Cs2RbCl2 [R-3m] | r2SCAN | lowest plasma energy E_p over electric-field directions: 0.04 eV | flat-surface absorptance averaged over the solar spectrum: 79 % | −Re(ε)/Im(ε) at a wavelength of 633 nm: 0.00 | optical reflectance for 633 nm light: 1 % | polarised reflectance contrast ΔR at 633 nm: 0 points | intermediate-to-maximum principal plasma frequency ratio: 1
cubic CsPbBr3 [Pm-3m] | r2SCAN | ε_inf: 4.28
gallium antimonate [P-42_1m] | r2SCAN | volumetric mass density: 6.57 g/cm³ | crystal binding energy relative to isolated atoms: 4.59 eV per atom [experiment: GaSbO4 (tetragonal, P42/mnm): density 6.57 g/cm³]
KCuO [Cmcm] | a calculation of effective masses (r2SCAN on HSE06's structure, without spin-orbit coupling) | minimum eigenvalue of the hole effective-mass tensor: 0.34 mₑ | vertical energy spacing from the valence band edge to the next band below: 0.30 eV | minimum energy separation to the next conduction band for states near the CBM: 0.53 eV | smallest separation ΔE_min to the next band for near-edge hole states: 0.21 eV
YScS2I2 [Pmm2] | HSE06 | theoretical band-gap energy: 2.76 eV
ScTiIr5P2 [P4/mmm] | PBEsol | enthalpy of formation: -0.92 eV per atom
Nb2AlC MAX phase [P63/mmc] | r2SCAN, for the best-conducting or the mean polarisation (remark: above a zero of ε1 at 1.44 eV that is too damped to count) | lowest plasmon energy (best-conducting or mean polarization): 19.11 eV
CuBe2GaS4 [I-4], temperature: 300, bands: hse06, carriers: holes, doping: 19 | derived from HSE06 and from r2SCAN's bands fitted to HSE06's (with spin-orbit coupling) | theoretical fundamental gap including spin–orbit effects: 3.35 eV